Relaxed structures from a DFT study of the reaction O-Ti(C5Me5)(OMe)2* + O3 → O-Ti(OMe)2(C5Me5O3)* (oxidant's insertion; following O-H* + Ti(C5Me5)(OMe)3 → O-Ti(C5Me5)(OMe)2* + MeOH; the grafted Ti is bonded to one O of the surface) on α-cristobalite SiO2(101) with 4.9 single silanols per nm²

They can include metastable forms and reference structures, such as a clean host or a free molecule. Learned potentials proposed many of the starting structures, and made any amorphous part.

A slab (C12H36O69Si32Ti), relaxed in r2SCAN+rVV10 with the first 40 atoms held:
150
Lattice="12.8567 0 0 -2.0524 12.6918 0 0 0 27.5" pbc="T T F"
H 7.08 2.814 6
H 3.353 5.987 6
H -0.375 9.16 6
H 8.755 12.333 6
H 1.73 0.184 6.474
H 10.859 3.357 6.474
H 7.132 6.53 6.474
H 3.405 9.703 6.474
O 5.86 1.102 7.332
O 2.133 4.275 7.332
O 11.262 7.448 7.332
O 7.535 10.621 7.332
Si 6.589 2.542 7.355
Si 2.862 5.715 7.355
Si -0.866 8.888 7.355
Si 8.264 12.061 7.355
Si 2.254 0.295 7.843
O 9.267 0.518 7.773
Si 11.383 3.467 7.843
O 5.539 3.691 7.773
Si 7.656 6.64 7.843
O 1.812 6.864 7.773
Si 3.929 9.813 7.843
O 10.941 10.037 7.773
O 0 2.816 7.898
O 9.129 5.989 7.898
O 5.402 9.162 7.898
O 1.675 12.335 7.898
Si 5.232 0.017 8.345
O 2.383 1.84 8.29
Si 1.505 3.19 8.345
O 11.512 5.013 8.29
Si 10.634 6.363 8.345
O 7.785 8.186 8.29
Si 6.907 9.536 8.345
O 4.058 11.358 8.29
O 7.806 2.577 8.414
O 4.078 5.75 8.414
O 0.351 8.923 8.414
O 9.481 12.096 8.414
Si 9.111 1.723 8.846
Si 10.776 11.239 8.844
O 10.408 2.682 8.861
Si 5.377 4.89 8.854
O 6.679 5.847 8.863
Si 1.649 8.063 8.853
O 2.952 9.019 8.865
O -0.773 12.188 8.866
O 1.55 3.864 9.805
O 10.679 7.018 9.817
O 6.912 10.164 9.833
O 5.226 0.596 9.858
O 8.959 1.155 10.346
O 5.196 4.297 10.348
O 1.446 7.477 10.346
O 10.529 10.665 10.331
O 0.18 2.126 11.184
Si 0.902 3.575 11.245
O 9.187 5.373 11.201
Si 4.622 0.386 11.345
Si 10.003 6.769 11.252
O 5.453 8.554 11.303
Si 6.265 9.958 11.296
O 1.767 11.674 11.415
O -0.171 4.732 11.595
O 9.002 7.983 11.597
O 5.299 11.198 11.649
O 3.619 1.611 11.681
Si 11.066 10.846 11.842
Si 9.468 1.408 11.862
Si 5.688 4.524 11.876
Si 1.933 7.65 11.881
O -0.34 10.165 11.986
O 10.938 0.792 12.115
O 7.163 3.913 12.119
O 3.407 7.033 12.091
O 9.589 2.981 12.211
O 5.81 6.098 12.21
O -1.622 12.404 12.244
Si 12.496 1.119 12.338
Si 8.704 4.323 12.342
O 2.032 9.201 12.306
O 5.805 0.426 12.448
O 2.064 3.63 12.363
O 11.16 6.746 12.386
Si 4.938 7.45 12.376
O 7.443 9.941 12.405
Si 1.166 10.561 12.431
Si -0.389 5.86 12.736
O 8.417 0.673 12.824
Si 3.369 2.767 12.789
O 0.895 6.84 12.83
Si 8.765 9.089 12.756
O 10.026 10.103 12.839
Si 5.126 12.329 12.809
O 4.654 3.755 12.858
O -0.099 1.832 13.784
O 8.923 5.016 13.806
O 5.075 8.032 13.886
O 1.207 11.09 13.947
H 0.831 1.855 14.068
H 9.829 4.975 14.144
O 2.941 2.149 14.224
O -0.738 5.141 14.158
H 8.705 7.417 14.242
H 5.96 8.287 14.172
O 8.485 8.354 14.181
H -0.409 4.242 14.276
O 5.111 11.714 14.29
H -1.36 9.385 14.625
H 4.352 11.219 14.646
H 3.465 1.464 14.698
H -1.514 11.839 14.678
H 0.044 8.329 14.837
C -0.731 8.893 15.363
O 4.258 0.355 15.746
Ti 1.72 11.267 15.706
H 5.559 1.942 15.765
O 3.337 10.46 15.837
C -1.614 11.922 15.76
H 11.508 8.167 15.9
H 0.393 0.288 16.012
H 10.283 11.472 16.03
H 4.207 8.634 16.211
C -0.147 9.866 16.323
H 5.286 10.041 16.284
H 6.215 0.427 16.416
C 5.323 1.056 16.361
H 1.88 7.826 16.463
C 4.285 9.675 16.527
C -0.508 11.233 16.478
C 0.909 9.577 17.245
H 2.172 1.209 17.311
H 5.035 1.378 17.367
C 1.502 8.222 17.408
C 0.276 11.769 17.531
H 4.132 9.751 17.605
H 0.728 7.534 17.761
C 1.183 10.757 17.977
C 2.207 0.451 18.096
H 2.312 8.21 18.134
O 11.256 9.285 18.288
H 1.288 0.539 18.682
H 3.042 0.685 18.756
H 2.791 11.762 19.01
C 2.117 10.909 19.127
O -1.319 10.032 19.283
H 2.721 10.017 19.276
H 1.542 11.063 20.046
O -0.537 9.538 20.175

A slab (C12H36O69Si32Ti), relaxed in r2SCAN+rVV10 with the first 40 atoms held:
150
Lattice="12.8567 0 0 -2.0524 12.6918 0 0 0 27.5" pbc="T T F"
H 7.08 2.814 6
H 3.353 5.987 6
H -0.375 9.16 6
H 8.755 12.333 6
H 1.73 0.184 6.474
H 10.859 3.357 6.474
H 7.132 6.53 6.474
H 3.405 9.703 6.474
O 5.86 1.102 7.332
O 2.133 4.275 7.332
O 11.262 7.448 7.332
O 7.535 10.621 7.332
Si 6.589 2.542 7.355
Si 2.862 5.715 7.355
Si -0.866 8.888 7.355
Si 8.264 12.061 7.355
Si 2.254 0.294 7.843
O 9.266 0.518 7.774
Si 11.383 3.467 7.843
O 5.539 3.691 7.774
Si 7.656 6.64 7.843
O 1.812 6.864 7.774
Si 3.929 9.813 7.843
O 10.942 10.037 7.774
O 0 2.816 7.898
O 9.129 5.989 7.898
O 5.402 9.162 7.898
O 1.675 12.335 7.898
Si 5.232 0.017 8.345
O 2.383 1.84 8.29
Si 1.505 3.19 8.345
O 11.512 5.013 8.29
Si 10.634 6.363 8.345
O 7.785 8.186 8.29
Si 6.907 9.536 8.345
O 4.058 11.358 8.29
O 7.806 2.577 8.414
O 4.078 5.75 8.414
O 0.351 8.923 8.414
O 9.48 12.096 8.414
Si 9.111 1.723 8.846
Si 10.776 11.239 8.844
O 10.409 2.681 8.862
Si 5.377 4.89 8.854
O 6.678 5.847 8.863
Si 1.648 8.063 8.853
O 2.952 9.019 8.866
O -0.773 12.188 8.867
O 1.55 3.863 9.806
O 10.68 7.018 9.817
O 6.913 10.163 9.834
O 5.227 0.596 9.858
O 8.96 1.156 10.347
O 5.194 4.298 10.348
O 1.444 7.476 10.346
O 10.527 10.667 10.332
O 0.185 2.121 11.184
Si 0.905 3.572 11.246
O 9.191 5.369 11.198
Si 4.624 0.384 11.344
Si 10.005 6.766 11.251
O 5.453 8.551 11.301
Si 6.265 9.954 11.297
O 1.77 11.67 11.41
O -0.17 4.727 11.599
O 9.002 7.978 11.597
O 3.619 1.606 11.683
O 5.301 11.194 11.654
Si 11.066 10.845 11.843
Si 9.469 1.407 11.864
Si 5.688 4.522 11.876
Si 1.933 7.648 11.88
O -0.34 10.163 11.982
O 10.94 0.792 12.115
O 7.164 3.912 12.116
O 3.406 7.03 12.088
O 9.589 2.98 12.216
O 5.81 6.096 12.213
Si 12.499 1.117 12.34
Si 8.704 4.322 12.34
O 2.032 9.199 12.305
O -1.622 12.401 12.251
O 5.806 0.423 12.448
O 2.067 3.627 12.363
O 11.161 6.743 12.385
Si 4.937 7.447 12.374
O 7.443 9.933 12.407
Si 1.166 10.559 12.425
Si -0.388 5.857 12.737
O 8.419 0.669 12.825
Si 3.371 2.764 12.791
O 0.895 6.838 12.83
Si 8.767 9.083 12.756
O 10.026 10.1 12.838
Si 5.126 12.327 12.812
O 4.656 3.751 12.858
O -0.096 1.836 13.784
O 8.921 5.021 13.802
O 5.069 8.032 13.884
O 1.205 11.091 13.94
H 0.834 1.861 14.064
H 9.825 4.976 14.144
O 2.941 2.148 14.226
O -0.737 5.142 14.161
H 8.697 7.404 14.23
H 5.95 8.295 14.172
O 8.499 8.347 14.182
H -0.409 4.243 14.282
O 5.109 11.716 14.294
H 3.457 1.459 14.703
H -1.45 9.391 14.673
H 4.345 11.23 14.657
H -0.013 8.367 14.784
H -1.666 11.725 14.751
C -0.768 8.902 15.365
Ti 1.7 11.252 15.702
O 4.222 0.346 15.768
O 3.329 10.467 15.834
C -1.625 11.952 15.815
H 0.524 0.339 15.927
H 5.492 1.954 15.871
H 11.519 8.147 15.917
H 4.163 8.625 16.212
H 10.268 11.665 16.248
C -0.156 9.872 16.313
H 5.274 10.008 16.261
H 6.176 0.42 16.444
C 5.272 1.035 16.421
H 1.676 7.722 16.427
C 4.268 9.666 16.519
C -0.519 11.23 16.499
C 0.906 9.565 17.218
H 2.284 1.189 17.368
H 4.98 1.3 17.442
C 1.47 8.2 17.387
H 4.131 9.755 17.598
C 0.264 11.745 17.571
H 0.737 7.579 17.915
H 2.383 8.196 17.977
C 1.169 10.719 17.995
C 2.207 0.422 18.142
H 1.239 0.542 18.634
H 2.983 0.608 18.884
H 2.903 11.604 18.939
O -1.432 9.458 18.965
C 2.131 10.852 19.127
O -1.282 10.695 19.243
H 2.623 9.905 19.343
O -0.726 8.623 19.638
H 1.594 11.15 20.03

A slab (C12H36O66Si32Ti), relaxed in r2SCAN+rVV10 with the first 40 atoms held:
147
Lattice="12.8567 0 0 -2.0524 12.6918 0 0 0 27.5" pbc="T T F"
H 7.08 2.814 6
H 3.353 5.987 6
H -0.375 9.16 6
H 8.755 12.333 6
H 1.73 0.184 6.474
H 10.859 3.357 6.474
H 7.132 6.53 6.474
H 3.405 9.703 6.474
O 5.86 1.102 7.332
O 2.133 4.275 7.332
O 11.262 7.448 7.332
O 7.535 10.621 7.332
Si 6.589 2.542 7.355
Si 2.862 5.715 7.355
Si -0.866 8.888 7.355
Si 8.264 12.061 7.355
Si 2.254 0.294 7.843
O 9.266 0.518 7.774
Si 11.383 3.467 7.843
O 5.539 3.691 7.774
Si 7.656 6.64 7.843
O 1.812 6.864 7.774
Si 3.929 9.813 7.843
O 10.942 10.037 7.774
O 0 2.816 7.898
O 9.129 5.989 7.898
O 5.402 9.162 7.898
O 1.675 12.335 7.898
Si 5.232 0.017 8.345
O 2.383 1.84 8.29
Si 1.505 3.19 8.345
O 11.512 5.013 8.29
Si 10.634 6.363 8.345
O 7.785 8.186 8.29
Si 6.907 9.536 8.345
O 4.058 11.358 8.29
O 7.806 2.577 8.414
O 4.078 5.75 8.414
O 0.351 8.923 8.414
O 9.48 12.096 8.414
Si 9.111 1.723 8.846
Si 10.776 11.239 8.844
O 10.408 2.681 8.862
Si 5.376 4.89 8.855
O 6.678 5.847 8.863
Si 1.649 8.063 8.854
O 2.952 9.019 8.865
O -0.773 12.188 8.867
O 1.551 3.864 9.805
O 10.68 7.017 9.817
O 6.914 10.163 9.834
O 5.227 0.597 9.858
O 8.961 1.155 10.347
O 5.196 4.298 10.349
O 1.446 7.476 10.347
O 10.524 10.665 10.33
O 0.184 2.125 11.185
Si 0.906 3.575 11.246
O 9.189 5.371 11.199
Si 4.625 0.387 11.345
Si 10.005 6.767 11.252
O 5.456 8.555 11.307
Si 6.269 9.957 11.299
O 1.77 11.675 11.415
O -0.169 4.73 11.596
O 9.004 7.98 11.598
O 3.622 1.612 11.681
O 5.305 11.198 11.654
Si 11.068 10.844 11.838
Si 9.471 1.407 11.864
Si 5.687 4.523 11.877
Si 1.934 7.652 11.882
O -0.337 10.164 11.971
O 10.942 0.794 12.117
O 7.164 3.913 12.119
O 3.407 7.033 12.093
O 9.59 2.981 12.213
O 5.81 6.098 12.211
O -1.62 12.402 12.242
Si 12.501 1.118 12.339
Si 8.704 4.322 12.34
O 2.034 9.203 12.304
O 5.81 0.429 12.445
O 2.067 3.63 12.363
O 11.16 6.742 12.387
Si 4.938 7.449 12.377
O 7.448 9.938 12.408
Si 1.166 10.562 12.429
Si -0.386 5.86 12.735
O 8.422 0.672 12.827
Si 3.371 2.766 12.792
O 0.896 6.841 12.831
Si 8.772 9.086 12.757
O 10.033 10.1 12.839
Si 5.128 12.33 12.812
O 4.654 3.756 12.86
O -0.091 1.829 13.786
O 8.925 5.019 13.804
O 5.075 8.028 13.889
O 1.194 11.089 13.944
H 0.84 1.852 14.066
H 9.834 4.981 14.135
O 2.942 2.146 14.225
O -0.731 5.138 14.159
H 8.694 7.404 14.223
H 5.956 8.306 14.166
O 8.5 8.348 14.183
H -0.407 4.236 14.268
O 5.11 11.716 14.293
H -1.147 9.372 14.503
H 3.463 1.452 14.698
H 4.342 11.239 14.659
H -1.491 11.81 14.679
H 0.007 8.146 15.038
C -0.724 8.881 15.378
O 4.242 0.359 15.717
Ti 1.701 11.255 15.71
O 3.339 10.477 15.844
C -1.607 11.907 15.758
H 5.414 2.031 15.918
H 11.317 8.333 15.862
H 0.406 0.277 15.995
H 10.277 11.473 16.011
H 4.247 8.665 16.191
H 6.212 0.498 16.329
C -0.121 9.862 16.325
H 5.29 10.095 16.314
C 5.272 1.054 16.391
H 1.942 7.854 16.461
C 4.293 9.7 16.531
C -0.514 11.217 16.498
C 0.925 9.586 17.243
H 2.271 1.223 17.258
H 5.011 1.216 17.442
C 1.55 8.241 17.405
C 0.29 11.781 17.528
H 4.123 9.745 17.608
H 0.803 7.522 17.753
C 1.185 10.776 17.986
C 2.225 0.479 18.056
H 2.366 8.248 18.125
H 1.273 0.613 18.578
H 3.023 0.704 18.764
H 3.02 11.598 18.801
C 2.184 10.953 19.086
H 2.6 9.996 19.401
H 1.714 11.407 19.961

A slab (C12H36O69Si32Ti), relaxed in r2SCAN+rVV10 with the first 40 atoms held:
150
Lattice="12.8567 0 0 -2.0524 12.6918 0 0 0 27.5" pbc="T T F"
H 7.08 2.814 6
H 3.353 5.987 6
H -0.375 9.16 6
H 8.755 12.333 6
H 1.73 0.184 6.474
H 10.859 3.357 6.474
H 7.132 6.53 6.474
H 3.405 9.703 6.474
O 5.86 1.102 7.332
O 2.133 4.275 7.332
O 11.262 7.448 7.332
O 7.535 10.621 7.332
Si 6.589 2.542 7.355
Si 2.862 5.715 7.355
Si -0.866 8.888 7.355
Si 8.264 12.061 7.355
Si 2.254 0.295 7.843
O 9.267 0.518 7.773
Si 11.383 3.467 7.843
O 5.539 3.691 7.773
Si 7.656 6.64 7.843
O 1.812 6.864 7.773
Si 3.929 9.813 7.843
O 10.941 10.037 7.773
O 0 2.816 7.898
O 9.129 5.989 7.898
O 5.402 9.162 7.898
O 1.675 12.335 7.898
Si 5.232 0.017 8.345
O 2.383 1.84 8.29
Si 1.505 3.19 8.345
O 11.512 5.013 8.29
Si 10.634 6.363 8.345
O 7.785 8.186 8.29
Si 6.907 9.536 8.345
O 4.058 11.358 8.29
O 7.806 2.577 8.414
O 4.078 5.75 8.414
O 0.351 8.923 8.414
O 9.481 12.096 8.414
Si 9.111 1.722 8.85
O 10.408 2.681 8.862
Si 5.378 4.893 8.854
O 6.68 5.848 8.862
Si 1.649 8.063 8.852
O 2.951 9.021 8.864
Si 10.779 11.238 8.85
O -0.773 12.191 8.865
O 1.519 3.853 9.812
O 10.671 7.021 9.814
O 6.92 10.186 9.817
O 5.207 0.596 9.857
O 1.453 7.471 10.342
O 10.567 10.663 10.343
O 8.962 1.16 10.356
O 5.2 4.324 10.357
O 9.177 5.383 11.207
Si 9.977 6.788 11.244
O 5.408 8.579 11.244
Si 4.587 0.436 11.342
O 0.136 2.162 11.253
Si 0.868 3.608 11.26
Si 6.227 9.978 11.253
O 1.704 11.745 11.466
O -0.186 4.789 11.597
O 8.955 7.996 11.554
O 5.25 11.223 11.567
O 3.62 1.693 11.65
Si 9.445 1.418 11.883
Si 5.677 4.573 11.887
Si 1.921 7.687 11.877
Si 11.05 10.854 11.876
O 3.392 7.072 12.128
O -0.354 10.193 12.098
O 10.908 0.808 12.174
O 9.551 2.99 12.23
O 7.145 3.956 12.152
O 5.802 6.151 12.216
O 2.042 9.25 12.243
O -1.661 12.413 12.267
O 5.786 0.469 12.432
Si 12.471 1.13 12.398
O 2.04 3.685 12.366
Si 8.692 4.347 12.361
O 11.126 6.793 12.385
Si 4.927 7.5 12.362
O 7.388 9.974 12.376
Si 1.17 10.593 12.478
Si -0.413 5.92 12.736
Si 8.7 9.098 12.712
Si 5.089 12.329 12.745
O 8.375 0.673 12.829
Si 3.351 2.83 12.779
O 0.864 6.91 12.829
O 9.971 10.093 12.818
O 4.63 3.823 12.865
O 8.926 5.046 13.817
O 5.118 8.163 13.84
O -0.111 1.805 13.856
O 1.306 11.036 14.016
H 0.817 1.808 14.145
H 6.034 8.239 14.144
O 8.332 8.346 14.112
O 2.94 2.183 14.202
H 9.834 5.011 14.153
O -0.771 5.21 14.16
H 8.658 7.447 14.238
H 4.664 10.72 14.249
O 5.017 11.614 14.194
H -0.367 4.354 14.343
H -0.773 9.203 14.634
H 3.536 1.57 14.691
H 5.971 1.902 15.013
H 9.81 11.303 14.952
H 10.415 8.936 15.132
C -1.407 8.879 15.46
O 4.521 0.577 15.639
Ti 2.05 11.49 15.646
H -1.174 7.843 15.709
H 1.403 8.761 15.847
C 5.677 1.355 15.914
H 11.917 0.041 15.977
C 9.996 11.653 15.972
H 6.505 0.715 16.222
O 3.419 10.53 16.201
H 4.395 8.742 16.412
H 5.426 10.195 16.429
C -1.513 11.243 16.446
H 0.652 1.255 16.566
H 9.22 11.206 16.602
H 2.415 1.306 16.694
H 5.448 2.072 16.706
C -1.214 9.782 16.655
C 4.467 9.778 16.749
C 1.132 8.657 16.901
C -0.494 12.017 16.873
H 0.652 7.688 17.037
C 1.515 0.808 17.057
C 0.706 11.216 17.254
C 0.194 9.76 17.351
H 2.046 8.673 17.494
O 10.775 9.241 17.684
H 4.415 9.812 17.84
H 1.443 1.038 18.125
H 1.916 12.679 18.333
C 1.476 11.69 18.482
O -0.121 9.4 18.715
H 2.284 10.999 18.733
O -1.507 9.785 18.871
H 0.818 11.749 19.354

A slab (C12H36O69Si32Ti), relaxed in r2SCAN+rVV10 with the first 40 atoms held:
150
Lattice="12.8567 0 0 -2.0524 12.6918 0 0 0 27.5" pbc="T T F"
H 7.08 2.814 6
H 3.353 5.987 6
H -0.375 9.16 6
H 8.755 12.333 6
H 1.73 0.184 6.474
H 10.859 3.357 6.474
H 7.132 6.53 6.474
H 3.405 9.703 6.474
O 5.86 1.102 7.332
O 2.133 4.275 7.332
O 11.262 7.448 7.332
O 7.535 10.621 7.332
Si 6.589 2.542 7.355
Si 2.862 5.715 7.355
Si -0.866 8.888 7.355
Si 8.264 12.061 7.355
Si 2.254 0.295 7.843
O 9.267 0.518 7.773
Si 11.383 3.467 7.843
O 5.539 3.691 7.773
Si 7.656 6.64 7.843
O 1.812 6.864 7.773
Si 3.929 9.813 7.843
O 10.941 10.037 7.773
O 0 2.816 7.898
O 9.129 5.989 7.898
O 5.402 9.162 7.898
O 1.675 12.335 7.898
Si 5.232 0.017 8.345
O 2.383 1.84 8.29
Si 1.505 3.19 8.345
O 11.512 5.013 8.29
Si 10.634 6.363 8.345
O 7.785 8.186 8.29
Si 6.907 9.536 8.345
O 4.058 11.358 8.29
O 7.806 2.577 8.414
O 4.078 5.75 8.414
O 0.351 8.923 8.414
O 9.481 12.096 8.414
Si 9.113 1.723 8.846
Si 10.778 11.238 8.848
O 10.408 2.684 8.861
Si 5.377 4.891 8.853
O 6.679 5.848 8.862
Si 1.649 8.063 8.853
O 2.951 9.021 8.864
O -0.773 12.19 8.865
O 1.522 3.855 9.81
O 10.68 7.025 9.812
O 6.905 10.177 9.823
O 5.218 0.59 9.863
O 8.975 1.158 10.349
O 5.198 4.304 10.349
O 1.455 7.473 10.345
O 10.548 10.665 10.339
O 9.177 5.386 11.19
Si 9.983 6.787 11.239
Si 4.597 0.415 11.346
O 0.159 2.149 11.254
Si 0.88 3.6 11.261
O 5.412 8.585 11.286
Si 6.231 9.982 11.273
O 1.71 11.723 11.442
O -0.18 4.773 11.604
O 8.963 7.995 11.552
O 5.271 11.234 11.602
O 3.624 1.668 11.662
Si 9.464 1.428 11.87
Si 5.686 4.553 11.875
Si 1.927 7.676 11.881
Si 11.049 10.843 11.866
O 7.157 3.939 12.131
O 3.395 7.056 12.127
O -0.356 10.169 12.05
O 10.922 0.808 12.167
O 9.581 3.002 12.208
O 5.807 6.132 12.188
Si 8.701 4.345 12.342
O 2.041 9.238 12.262
O -1.65 12.399 12.269
Si 12.486 1.12 12.397
O 2.059 3.682 12.359
O 11.129 6.78 12.383
Si 4.931 7.478 12.376
O 7.409 9.976 12.379
O 5.774 0.431 12.462
Si 1.158 10.579 12.451
Si -0.409 5.909 12.738
Si 8.711 9.091 12.715
O 8.383 0.71 12.814
Si 3.361 2.816 12.778
O 0.867 6.898 12.831
O 9.986 10.081 12.824
Si 5.112 12.346 12.778
O 4.649 3.798 12.863
O 8.926 5.047 13.799
O -0.097 1.792 13.857
O 5.112 8.072 13.877
O 1.239 11.052 13.988
H 0.834 1.812 14.136
H 9.831 5.011 14.14
O 8.353 8.332 14.113
O 2.933 2.184 14.205
O -0.768 5.203 14.164
H 8.643 7.416 14.211
H 6.021 8.245 14.156
O 5.142 11.694 14.248
H -0.373 4.342 14.342
H -0.758 9.151 14.602
H 4.461 11.089 14.571
H 3.507 1.553 14.692
H 9.854 11.242 14.957
H 10.437 8.864 15.113
H 5.718 2.125 15.234
C -1.381 8.809 15.429
Ti 1.984 11.467 15.618
O 4.471 0.544 15.663
H -1.139 7.771 15.658
H 1.435 8.708 15.789
H 6.503 0.739 16.022
C 5.597 1.347 15.993
O 3.433 10.511 16.005
C 10.035 11.579 15.982
H 9.906 12.659 16.003
H 4.354 8.704 16.305
H 5.413 10.132 16.38
C -1.479 11.157 16.457
H 0.703 1.17 16.601
C -1.182 9.692 16.638
C 4.428 9.739 16.64
H 9.256 11.124 16.601
H 2.454 1.216 16.83
C 1.174 8.574 16.843
C -0.464 11.924 16.912
H 5.434 1.821 16.964
H 0.71 7.595 16.958
C 1.536 0.711 17.131
C 0.229 9.653 17.33
C 0.734 11.111 17.274
H 2.094 8.586 17.427
O 10.808 9.138 17.662
H 4.298 9.792 17.724
H 1.401 0.914 18.198
H 1.94 12.559 18.373
C 1.528 11.554 18.496
O -0.081 9.253 18.683
H 2.359 10.875 18.698
O -1.461 9.648 18.858
H 0.895 11.563 19.389

A slab (C12H36O69Si32Ti), relaxed in r2SCAN+rVV10 with the first 40 atoms held:
150
Lattice="12.8567 0 0 -2.0524 12.6918 0 0 0 27.5" pbc="T T F"
H 7.08 2.814 6
H 3.353 5.987 6
H -0.375 9.16 6
H 8.755 12.333 6
H 1.73 0.184 6.474
H 10.859 3.357 6.474
H 7.132 6.53 6.474
H 3.405 9.703 6.474
O 5.86 1.102 7.332
O 2.133 4.275 7.332
O 11.262 7.448 7.332
O 7.535 10.621 7.332
Si 6.589 2.542 7.355
Si 2.862 5.715 7.355
Si -0.866 8.888 7.355
Si 8.264 12.061 7.355
Si 2.254 0.295 7.843
O 9.267 0.518 7.773
Si 11.383 3.467 7.843
O 5.539 3.691 7.773
Si 7.656 6.64 7.843
O 1.812 6.864 7.773
Si 3.929 9.813 7.843
O 10.941 10.037 7.773
O 0 2.816 7.898
O 9.129 5.989 7.898
O 5.402 9.162 7.898
O 1.675 12.335 7.898
Si 5.232 0.017 8.345
O 2.383 1.84 8.29
Si 1.505 3.19 8.345
O 11.512 5.013 8.29
Si 10.634 6.363 8.345
O 7.785 8.186 8.29
Si 6.907 9.536 8.345
O 4.058 11.358 8.29
O 7.806 2.577 8.414
O 4.078 5.75 8.414
O 0.351 8.923 8.414
O 9.481 12.096 8.414
Si 9.112 1.723 8.847
Si 10.778 11.238 8.847
O 10.408 2.683 8.861
Si 5.378 4.891 8.853
O 6.679 5.848 8.862
Si 1.649 8.063 8.853
O 2.951 9.021 8.864
O -0.773 12.19 8.865
O 1.523 3.855 9.81
O 10.676 7.023 9.814
O 6.908 10.178 9.823
O 5.218 0.592 9.861
O 8.973 1.154 10.349
O 5.2 4.304 10.349
O 1.455 7.473 10.345
O 10.547 10.665 10.337
O 9.181 5.382 11.198
Si 9.986 6.785 11.244
Si 4.601 0.416 11.347
O 0.161 2.149 11.251
Si 0.881 3.6 11.26
O 5.418 8.579 11.28
Si 6.236 9.977 11.273
O 1.72 11.722 11.446
O -0.179 4.771 11.604
O 8.966 7.991 11.563
O 5.27 11.225 11.605
O 3.625 1.666 11.664
Si 9.467 1.42 11.869
Si 5.69 4.552 11.875
Si 1.931 7.673 11.881
Si 11.054 10.843 11.861
O -0.351 10.168 12.037
O 7.16 3.934 12.132
O 3.4 7.054 12.122
O 10.927 0.801 12.161
O 9.583 2.994 12.208
O 5.813 6.13 12.19
Si 8.704 4.338 12.346
O 2.045 9.235 12.263
O -1.641 12.399 12.265
Si 12.489 1.117 12.392
O 2.06 3.68 12.359
O 11.135 6.78 12.384
Si 4.935 7.475 12.372
O 7.411 9.972 12.381
Si 1.161 10.575 12.448
O 5.782 0.437 12.457
Si -0.405 5.907 12.739
Si 8.717 9.094 12.722
O 8.39 0.697 12.818
Si 3.363 2.817 12.778
O 0.874 6.892 12.831
O 9.992 10.086 12.821
Si 5.114 12.341 12.777
O 4.651 3.799 12.862
O 8.929 5.029 13.808
O -0.097 1.788 13.854
O 5.114 8.075 13.872
O 1.233 11.045 13.987
H 0.832 1.806 14.136
H 9.836 4.997 14.146
O 8.367 8.352 14.13
O 2.938 2.187 14.207
O -0.764 5.2 14.165
H 6.024 8.237 14.157
H -0.365 4.342 14.345
H 8.681 7.448 14.254
O 5.125 11.693 14.251
H 4.459 11.056 14.539
H -0.579 9.184 14.63
H 3.517 1.556 14.689
H 10.582 8.895 15.018
H 9.855 11.235 14.951
H 5.937 1.868 15.076
C -1.263 8.849 15.413
Ti 1.97 11.46 15.618
O 4.476 0.531 15.652
H -1.035 7.813 15.666
C 5.62 1.316 15.965
H 1.411 8.605 15.972
O 3.397 10.483 16.012
C 10.029 11.601 15.967
H 9.898 12.681 15.958
H 6.442 0.68 16.294
H 4.279 8.656 16.306
H 5.377 10.056 16.333
C -1.487 11.192 16.458
H 0.665 1.202 16.61
C -1.174 9.727 16.64
C 4.39 9.692 16.627
H 9.248 11.16 16.595
H 2.423 1.265 16.775
H 5.359 2.026 16.754
C -0.475 11.967 16.908
C 1.146 8.599 17.033
C 1.52 0.756 17.115
H 0.684 7.639 17.26
C 0.719 11.16 17.294
C 0.196 9.722 17.399
H 2.06 8.69 17.619
O 10.733 9.236 17.639
H 4.294 9.761 17.713
H 1.422 0.971 18.184
H 1.968 12.629 18.317
C 1.539 11.639 18.489
O -1.284 8.577 18.606
H 2.361 10.953 18.705
O -0.228 9.536 18.768
H 0.922 11.701 19.39
